Simulation summary

We ran DFT-r2SCAN on an O atom (bonded to 1 In, 1 Ga and 2 Zn; 3.45 Å from the defect) at interstitial H (charge -1; as a hydroxyl; nearest metals Zn at 2.3 Å, Ga at 2.4 Å, Ga at 2.4 Å, In at 2.8 Å and In at 2.9 Å) in amorphous InGaZnO_x (In/Ga/Zn molar ratio 2/2/1) (remark: not checked against measurements; a learned potential made the glass; it may ionize in a larger cell; metals trap two of the electrons, and in HSE06 such forms are almost never as stable as charge +1; without the cell's charged background, about 0.2 eV higher per unit of positive charge; with the core hole its sign may differ) and found that its initial-state O 1s binding energy relative to the average for oxygen in the defect-free film is 0.18 eV and its initial-state chemical shift of the O 1s XPS binding energy from the same atom's defect-free value is 0.09 eV. We ran LAK on r2SCAN geometries on a Ga atom (neighbours O at 1.82, 1.84, 1.88 and 1.88 Å; nearest metal Ga at 2.83 Å; 4.14 Å from the defect) at an O vacancy (charge +1; the missing O was bonded to 1 Ga and 2 Zn; nearest metals Ga at 1.8 Å, Zn at 2.1 Å, Zn at 2.3 Å, Zn at 3.2 Å and Ga at 3.4 Å) in amorphous Ga-Zn oxide (Ga:Zn = 1:2) (remark: a learned potential made the glass; it may ionize in a larger cell; this form is never the stable one in HSE06) and found that its s contribution to the local spin moment in the PAW sphere is 0.005 electrons, its α minus β p-electron population in the atom's PAW sphere is 0.002 electrons and its d contribution to the atomic spin moment inside the PAW sphere is 0.001 electrons.